| Formula | Space group | Theory | Result | experiment |
|---|---|---|---|---|
| hexagonal Zr₅TlC₄Sb | P6̄m2, hexagonal | r2SCAN | density 7.45 g/cc; ΔE vs. competing phases 22 meV per atom; cohesive energy 6.63 eV/atom; density of states at the Fermi energy 0.26 per eV per atom | - |
| cubic Ni₁₂Ga₄N₃ | Im3̄m, cubic | r2SCAN | density 8.43 g/cc; cohesive energy 4.47 eV/atom; density of states at the Fermi energy 0.34 per eV per atom | - |
| triclinic SnSiO₂F₄ | P1̄, triclinic | r2SCAN+rVV10 | density 4.91 g/cc; ΔE vs. competing phases 101 meV per atom; cohesive energy 4.91 eV/atom | - |
| antiperovskite La₃SnC | - | r2SCAN | density 6.38 g/cc; ΔE vs. competing phases -25 meV per atom; cohesive energy 5.15 eV/atom; density of states at the Fermi energy 0.48 per eV per atom | - |
| orthorhombic BiInTe | Pnma, orthorhombic | r2SCAN+rVV10 | density 7.23 g/cc; ΔE vs. competing phases -13 meV per atom; cohesive energy 2.87 eV/atom | - |
| monoclinic Cs₂LaNdSe₄ | P2/m, monoclinic | r2SCAN+rVV10 | density 5.14 g/cc; ΔE vs. competing phases 2 meV per atom | - |
| monoclinic Tb₆Zr₆N₁₁ | Cm, monoclinic | r2SCAN | density 8.58 g/cc; ΔE vs. competing phases 15 meV per atom; density of states at the Fermi energy 0.26 per eV per atom | - |
| zavaritskite (bismuth oxyfluoride) | - | r2SCAN | density 9.31 g/cc; ΔE vs. competing phases -23 meV per atom; cohesive energy 3.94 eV/atom | density 9 g/cm³ (zavaritskite, measured specific gravity) |